cubic Cu2HfIn (No. 225) was studied in RPBE + Boltzmann transport with electron-phonon scattering (remark: the same calculation in r2SCAN missed its lab check), where its phonon-limited electrical resistivity at 295 K equals 13.7 μΩ·cm and its carrier mean free path of the electrons at 295 K, as the ρλ product over the electron-phonon resistivity equals 9.38 nm.